Calculated properties

Within DFT-HSE06, HfNi2P2 (#139) is found to have an incompressibility of 204 GPa.
ScAl4P3Se3 (Pmm2) was studied in MACE-MPA-0 (machine-learned potential), where its incompressibility equals 51 GPa.
Ba2BiO6Sc (#148) was studied in DFT-r2SCAN (remark: doubtful: the cell is unstable against strain in DFT), where its incompressibility equals 138 GPa.
Within vdW-DF-cx, AlCaF6 (#225) is found to have an incompressibility of 55 GPa.